Calculated properties

InSn5O3F3Br3 (P1), far pair by LDA (remark: doubtful: it includes the strain energy of another functional's geometry) → interaction energy of the pair (negative for attraction) -0.383 eV
Mg2Nb16C9 (magnesium niobium carbide) (C2/m), close pair by PBEsol (remark: doubtful) → interaction energy of the pair (negative for attraction) -0.460 eV
La6Cu3Zn10In2Ga9 (P1), middle pair by LDA (remark: doubtful: it includes the strain energy of another functional's geometry) → interaction energy of the pair (negative for attraction) 0.206 eV
YMg7C8N16 (C2/m), middle pair by HSE06 (remark: doubtful: it includes the strain energy of another functional's geometry) → interaction energy of the pair (negative for attraction) -2.435 eV
Pd7WAl16 (Fmmm), close pair by HSE06 (remark: doubtful: it includes the strain energy of another functional's geometry) → interaction energy of the pair (negative for attraction) -0.755 eV
Ta16V2N9 (tantalum vanadium nitride) (Cm), far pair by BEEF-vdW (remark: doubtful: it includes the strain energy of another functional's geometry) → interaction energy of the pair (negative for attraction) -0.043 eV
CdIn5Ga2As6Sb2 (P1), close pair by r2SCAN (remark: doubtful) → interaction energy of the pair (negative for attraction) 0.074 eV
Ni8PtSi3 (P1), far pair by GAM (remark: doubtful: it includes the strain energy of another functional's geometry) → interaction energy of the pair (negative for attraction) 0.096 eV
intermetallic Ba6Cu3Al2Ga19 (P2), far pair by HSE06 (remark: doubtful: it includes the strain energy of another functional's geometry) → interaction energy of the pair (negative for attraction) 0.123 eV
Ni10Ag2ZnSb3 (nickel silver zinc antimonide) (P4mm), middle pair by PET-MAD-S 1.6 (machine-learned potential) → interaction energy of the pair (negative for attraction) -0.905 eV
Sb12Se2Te21 (P1), close pair by TM (remark: doubtful: it includes the strain energy of another functional's geometry) → interaction energy of the pair (negative for attraction) -0.466 eV
Sn2Bi10Se9O12 (P1), close pair by PET-OMat-S (machine-learned potential) (remark: doubtful: the cells may differ in a second way, such as a distortion that only some of them made, so their differences needn't come from the stated change) → interaction energy of the pair (negative for attraction) -0.103 eV
Ta6SbAs8P3 (Cm), far pair by OFR2 (remark: doubtful: it includes the strain energy of another functional's geometry) → interaction energy of the pair (negative for attraction) -0.031 eV
HfW2MoSi7As (Amm2), close pair by HSE06 (remark: doubtful: it includes the strain energy of another functional's geometry) → interaction energy of the pair (negative for attraction) 0.040 eV
BeSe8 (beryllium selenide) (P1), close pair by HSE06+D3(BJ) (remark: doubtful: it includes the strain energy of another functional's geometry) → interaction energy of the pair (negative for attraction) -0.861 eV
intermetallic Nb11ReAl4 (P1), middle pair by HSE06 (remark: doubtful: it includes the strain energy of another functional's geometry) → interaction energy of the pair (negative for attraction) 0.036 eV